Simulation summary

compound	symmetry	method	compression modulus [GPa]
ordered InTe0.5S2.5	P1, triclinic	r2SCAN+rVV10	22
TiTaSi	Fmmm, orthorhombic	DFT-r2SCAN	189